DFT results

| crystal | system | method | remark | ΔE(free molecule + empty glass → pre-reaction complex) [eV] |
|---|---|---|---|---|
| amorphous Si4O5N2 network | reaction Si-N + HCl → Si-Cl + H-N of one molecule with one Si-N bond, single reaction site picked for a low TS: breaking bond 1.62 Å, first shell of attacked Si 4 N, first shell of leaving N 2 Si, angle at leaving atom 142° | r2SCAN on r2SCAN+rVV10 geometries | not checked against measurements; a learned potential made the glass | -0.15 |
| amorphous SiOₓ with x = 1.5 (modelled as Si44O66) | reaction Si-Si + HCl → Si-Cl + H-Si of one molecule with one Si-Si bond, at one 2.38 Å bond picked for a low transition state, with the attacked Si bonded to 3 O and 1 Si, and the leaving Si to 2 O and 2 Si at angles of 108°, 108° and 115° to the bond | rev-vdW-DF2 on r2SCAN+rVV10 geometries | not checked against measurements; the glass is a bond-switching model | -0.35 |
| Si36O75H6 model of amorphous SiO2 with a 1:6 OH-to-Si ratio | reaction Si-OH + H2S → Si-SH + H2O of one molecule with one Si-OH bond, at one 1.61 Å bond selected for a low transition-state energy, attacked Si coordinated by 4 O, leaving O by 1 H and 1 Si, Si–O–H angle 125° | rev-vdW-DF2 on r2SCAN+rVV10 geometries | not checked against measurements; the glass is a bond-switching model | -0.33 |
| amorphous La2Si2O7 network | reaction Si-O + HF → Si-F + H-O of one molecule with one Si-O bond, for one 1.61 Å Si–O bond chosen for a low-energy transition state, attacked Si bonded to 4 O, leaving O bonded to 1 Si and 2 La at 121° and 125° to that bond | rev-vdW-DF2 on r2SCAN+rVV10 geometries | not checked against measurements; a learned potential made the glass; other bonds change too; the search is unsure in glasses with a metal | -0.47 |
| silicon-rich amorphous SiN:H containing 13 at.% hydrogen (modeled as Si52N56H16) | reaction Si-Si + NH3 → Si-NH2 + H-Si of one molecule with one Si-Si bond, at one 2.6 Å bond selected for low transition-state energy, attacked Si coordinated by 2 N and 2 Si, leaving Si by 1 N and 3 Si, its other bonds at 109°, 112° and 126° to the breaking bond | r2SCAN on r2SCAN+rVV10 geometries | not checked against measurements; the glass is a bond-switching model | -0.33 |
| BPSG (Si28B6P4O75 model, Si:B:P = 14:3:2) | reaction P=O + HCl → P(Cl)-OH of one molecule with one P=O bond, at one typical double bond, 1.45 Å long, between O bonded to 1 P in all and the attacked P, whose O ligands lie at 1.45, 1.57, 1.57 and 1.58 Å | PBE0-D3(BJ) on r2SCAN+rVV10 geometries | not checked against measurements; the glass is a bond-switching model | -0.55 |
| amorphous SiOC (9 at.% C, no H, modeled as Si42C10O64) | reaction Si-C + HBr → Si-Br + H-C of one molecule with one Si-C bond, for a single 1.97 Å bond picked because its product lies low, with 3 O and 1 C on the attacked Si and 4 Si on the leaving C, at 100°, 110° and 111° to the bond | rev-vdW-DF2 on r2SCAN+rVV10 geometries | not checked against measurements; the glass is a bond-switching model | -0.44 |
| amorphous Zr2Al2O7 network | reaction Al-O + H2 → Al-H + H-O of one molecule with one Al-O bond, at a representative 2.08 Å Al–O bond, attacked Al coordinated by 5 O, leaving O by 2 Al and 2 Zr at 91°, 94° and 109° to the bond | rev-vdW-DF2 on r2SCAN+rVV10 geometries | not checked against measurements; a learned potential made the glass; the search is unsure in glasses with a metal | 1.16 |
| amorphous HfSiO4 | reaction Hf-O + CH3OH → Hf-OCH3 + H-O of one molecule with one Hf-O bond, at one 2.19 Å bond picked as typical, with the attacked Hf bonded to 7 O, and the leaving O to 1 Si and 2 Hf at angles of 87° and 136° to the bond | r2SCAN on r2SCAN+rVV10 geometries | not checked against measurements; a learned potential made the glass; other bonds change too; the search is unsure in glasses with a metal | -0.66 |